DFT results

| crystal | space group | theory | electron effective mass m* [m_e] |
|---|---|---|---|
| ordered Mg₀.₇₅Zn₀.₂₅S | C2/m, monoclinic | DFT (LDA) | 0.31 |
| SnSi₂O₆ | C2, monoclinic | DFT-PBEsol | 0.57 |